Calculated properties

According to LDA, Mo₃RhAl₄ (Cmmm) has a calculated energy band gap of 0.00 eV.

At the HSE06 level, NiAgCu₃ (Imm2) (+3% (001) biaxial strain, out-of-plane dimension fixed) shows a calculated energy band gap of 0.00 eV.

According to PBEsol, Ba₂CaAl₂As₄ (C2/m) has a calculated energy band gap of 0.15 eV.

According to r2SCAN, TaMoPt2 (Pmmm) has a calculated energy band gap of 0.00 eV.

At the HSE06 level, CsRbSbF₅ (Amm2) shows a calculated energy band gap of 6.11 eV.

At the BLYP level, ScIr₃B₂ (P6/mmm) shows a calculated energy band gap of 0.00 eV.

At the B1WC level, GaPS₂Se₂ (C2) shows a calculated energy band gap of 2.89 eV.

According to HSE06, YLuInF₇ (Amm2) (with the lattice vectors of LuScInF₇) has a calculated energy band gap of 4.75 eV.

At the HSE06 level, NaLiHfF₆ (P312) shows a calculated energy band gap of 10.06 eV.

According to HSE03, CdSn (Pm3̄m) has a calculated energy band gap of 0.00 eV.

According to rMS-RPBEl, Ba₃CaFe₂S₉ (P3m1) (remark: not the ground state) has a calculated energy band gap of 0.00 eV.

According to HSE06, MgLa₂GeO₆ (C2/m) has a calculated energy band gap of 5.43 eV.

According to HSE06, Zn₄Se₂STe (I4̄2m) has a calculated energy band gap of 2.41 eV.

At the r²SCAN+SOC level, Sc4IrZn3 (P4/mmm) shows a calculated energy band gap of 0.00 eV.

According to r²SCANh, lanthanum ditelluride (LaTe₂) (P2₁/c) has a calculated energy band gap of 0.29 eV.

At the PBE0 level, Ga₃AlP₂As₂ (R3m) shows a calculated energy band gap of 2.66 eV.